DFT results

tetragonal AgBaSn [#129] by DFT (PBEsol) -> in-plane ρλ product 14.78 10⁻¹⁶ Ω m², ρ_0 × λ (∥ c) 195.4 10⁻¹⁶ Ω m², Poisson's ratio (Hill) 0.293, polycrystalline P-wave velocity 3.021 km/s, shear sound speed (polycrystalline) 1.635 km/s, Debye temperature from elastic constants 174.3 K
Ag, +1.5% biaxial strain in the (111) plane by optB86b-vdW -> in-plane ρλ product 8.616 10⁻¹⁶ Ω m², ρ_0 × λ (∥ c) 8.405 10⁻¹⁶ Ω m², E_strain 3.808 meV per atom, mean in-plane normal stress in the tension-positive convention 2.477 GPa
tetragonal Au₂BaGa₂ [#139] by DFT (PBEsol) -> in-plane ρλ product 9.253 10⁻¹⁶ Ω m², ρ_0 × λ (∥ c) 26.99 10⁻¹⁶ Ω m², Poisson's ratio (Hill) 0.375, polycrystalline P-wave velocity 3.127 km/s, shear sound speed (polycrystalline) 1.397 km/s, Debye temperature from elastic constants 166.4 K
Zr2InN [R-3m] by r2SCAN meta-GGA -> in-plane ρλ product 17.84 10⁻¹⁶ Ω m², ρ_0 × λ (∥ c) 17.54 10⁻¹⁶ Ω m²
hexagonal AlZr₃ [#187] by r2SCAN meta-GGA -> in-plane ρλ product 11.54 10⁻¹⁶ Ω m², ρ_0 × λ (∥ c) 15.06 10⁻¹⁶ Ω m²
tetragonal Al₃LaPt [#107] by DFT (PBEsol) -> in-plane ρλ product 14.22 10⁻¹⁶ Ω m², ρ_0 × λ (∥ c) 16.66 10⁻¹⁶ Ω m², Poisson's ratio (Hill) 0.296, polycrystalline P-wave velocity 4.831 km/s, shear sound speed (polycrystalline) 2.601 km/s, Debye temperature from elastic constants 318.3 K
tetragonal RhRu₂ [#139] by r2SCAN meta-GGA -> in-plane ρλ product 4.138 10⁻¹⁶ Ω m², ρ_0 × λ (∥ c) 6.950 10⁻¹⁶ Ω m²
Sc2AuO2 [I4/mmm] by DFT (PBEsol) -> in-plane ρλ product 13.84 10⁻¹⁶ Ω m², ρ_0 × λ (∥ c) 1028 10⁻¹⁶ Ω m², Poisson's ratio (Hill) 0.314, polycrystalline P-wave velocity 4.905 km/s, shear sound speed (polycrystalline) 2.552 km/s, Debye temperature from elastic constants 350.1 K